Compound & Space group & System & Method & Remark & Result & experiment \\
\hline
CaYAuAg & F-43m & - & HSE06 & - & calculated band gap 0.00 eV & - \\
orthorhombic Rb2Cu2HfS4 & #21 & ε_[001] = +3%, uniaxial & r2SCAN+SOC & - & calculated band gap 2.45 eV & - \\
L12 PtNi3 & - & under biaxial strain of -1% in the (110) plane & WC & - & calculated band gap 0.00 eV & - \\
monoclinic ordered Hf0.5Ti0.5MoN & #6 & - & PBEsol & - & energy of formation -0.99 eV/atom & - \\
MgLu3C & Pm-3m & on the lattice of MgY3C & r2SCAN & - & density of states within about 0.2 eV of the Fermi level 0.860 states/eV per atom & - \\
orthorhombic caesium nitrite (CsNO2) & #38 & - & r2SCAN & - & lattice constant a 3.856 Å; lattice constant b 7.053 Å; lattice constant c 6.009 Å; density 3.636 g/cm³; mean distance to the nearest neighbour 1.745 Å & CsNO2 (cubic, Pm-3m): density = 3.5 g/cm³ \\
WMo2Re & P4/mmm & - & LDA & doubtful & density of states within about 0.2 eV of the Fermi level 0.856 states/eV per atom; mean Fermi velocity 4.391 10⁵ m/s & - \\
orthorhombic PbCd4Se5 & #44 & - & LDA & - & energy of formation -0.45 eV/atom & - \\